Within r2SCAN, LaRuC$_2$ in Cmcm, No. 63 is found to have a ΔH$_f$ of -0.27 eV per atom.
Within r2SCAN, CsSe in P63/m is found to have a ΔH$_f$ of -1.10 eV per atom.
CsGa2SnGe3Te2 in Amm2 was studied in r2SCAN, where its ΔH$_f$ equals -0.34 eV per atom.
AcTc2Si2 in I4/mmm was studied in PBE, where its ΔH$_f$ equals -0.52 eV per atom.
SrRh2Ga2 in I4/mmm was studied in PBE, where its ΔH$_f$ equals -0.68 eV per atom.
Within r2SCAN, BaPtSnO$_4$ in Pnma, No. 62 is found to have a ΔH$_f$ of -1.82 eV per atom.
Within r2SCAN, SrPtO$_3$ in Cmcm, No. 63 is found to have a ΔH$_f$ of -1.72 eV per atom.
Within r2SCAN+rVV10, TbThPbBi in F$\bar{4}$3m, No. 216 is found to have a ΔH$_f$ of -0.52 eV per atom.
ZnBeTe2 in I-42d was studied in r2SCAN+rVV10, where its ΔH$_f$ equals -0.49 eV per atom.
LaCoGe2 in R-3m was studied in r2SCAN, where its ΔH$_f$ equals -0.57 eV per atom.
Within r2SCAN, InZrS$_2$ in P6$_3$/mmc, No. 194 is found to have a ΔH$_f$ of -1.32 eV per atom.
Zr$_3$Re$_3$SiP$_2$ in P$\bar{6}$2m, No. 189 was studied in PBEsol, where its ΔH$_f$ equals -0.96 eV per atom.
Cu$_3$GaTe$_2$I$_2$ in P$\bar{4}$m2, No. 115 was studied in HSE06, where its ΔH$_f$ equals -0.40 eV per atom.
BaCuSb in P$\bar{6}$m2, No. 187 was studied in PBEsol, where its ΔH$_f$ equals -0.70 eV per atom.
Within r2SCAN, ZrNi$_2$P$_2$ in I4/mmm, No. 139 is found to have a ΔH$_f$ of -0.91 eV per atom.
Within r2SCAN, Sc$_2$HfNi$_2$Ge$_3$ in Cmcm, No. 63 is found to have a ΔH$_f$ of -0.80 eV per atom.
Within r2SCAN, LuGaF$_6$ in Fm$\bar{3}$m, No. 225 is found to have a ΔH$_f$ of -3.62 eV per atom.
SmAgSe$_2$ in P3m1, No. 156 was studied in r2SCAN+rVV10, where its ΔH$_f$ equals -1.39 eV per atom.
Within r2SCAN+rVV10, Zr$_2$As$_3$Se in P4mm, No. 99 is found to have a ΔH$_f$ of -1.12 eV per atom.
CaNi2Zn2 in I4/mmm was studied in PBEsol, where its ΔH$_f$ equals -0.19 eV per atom.
CsNb2HO5 in Pna21 (no spin) was studied in r2SCAN, where its ΔH$_f$ equals -2.44 eV per atom.
ScNbSn in P6$_3$/mmc, No. 194 was studied in r2SCAN, where its ΔH$_f$ equals -0.41 eV per atom.
ScNiAs in Pnma was studied in r2SCAN+rVV10, where its ΔH$_f$ equals -1.11 eV per atom.
KBa$_2$ in P6$_3$/mmc, No. 194 was studied in r2SCAN, where its ΔH$_f$ equals 0.19 eV per atom.
Within r2SCAN, CaAuSb in P6$_3$/mmc, No. 194 is found to have a ΔH$_f$ of -0.92 eV per atom.
Within r2SCAN, Mg$_2$RhH$_2$ in I4/mmm, No. 139 is found to have a ΔH$_f$ of -0.13 eV per atom.
Hf$_2$Ta$_3$Pd in P4/mmm, No. 123 was studied in r2SCAN, where its ΔH$_f$ equals -0.23 eV per atom.
Within r2SCAN+rVV10, Ta4SiTe4 in P4/mcc is found to have a ΔH$_f$ of -0.56 eV per atom.
LiP in P3$_2$21, No. 154 was studied in r2SCAN+D4, where its ΔH$_f$ equals -0.47 eV per atom.
Y$_3$Tl$_5$ in Cmcm, No. 63 was studied in r2SCAN+rVV10, where its ΔH$_f$ equals -0.45 eV per atom.
LuSbO$_3$ in P4/nmm, No. 129 was studied in r2SCAN+rVV10, where its ΔH$_f$ equals -2.68 eV per atom.
Tm$_3$ScTe$_6$ in C2/m, No. 12 was studied in PBE0, where its ΔH$_f$ equals -1.58 eV per atom.